First-principles data

## Hf1 Pt1 S4 in C2/m, sheet, layer number N = 1
PBE+D3(BJ) results
ionization potential: 6.01 eV

## ordered Si0.25Ge0.75C, sheet
PBE results
ionization potential: 4.89 eV